Calculations on ordered Sr0.5Ca0.5HfO3 (space group P4/mmm, tetragonal) with LDA yield a lattice constant a of 5.725 Å, a lattice constant c of 4.047 Å, a density of 7.269 g/cm³ and a mean distance to the nearest neighbour of 2.191 Å.
With r²SCAN, we obtain for ordered Sn0.25Ge0.375Si0.375 (space group Cm, monoclinic) a lattice constant a of 13.63 Å, a lattice constant b of 4.099 Å, a lattice constant c of 7.113 Å, a density of 4.575 g/cm³, a mean distance to the nearest neighbour of 2.464 Å and a β of the conventional cell of 99.76 °.
Calculations on In5Al2P2As5 (space group R3m, rhombohedral) with PBEsol yield a lattice constant a of 4.180 Å, a lattice constant c of 71.75 Å, a density of 4.885 g/cm³, a mean distance to the nearest neighbour of 2.534 Å, a shortest distance from As to its first shell of neighbours of 2.450 Å and a longest distance from As to its first shell of neighbours of 2.644 Å.
With PBEsol, we obtain for Co4Pd3Ni (space group Amm2, orthorhombic) a lattice constant a of 2.608 Å, a lattice constant b of 14.35 Å, a lattice constant c of 5.186 Å, a density of 10.50 g/cm³, a mean distance to the nearest neighbour of 2.491 Å and a shortest distance from Pd to its first shell of neighbours of 2.453 Å.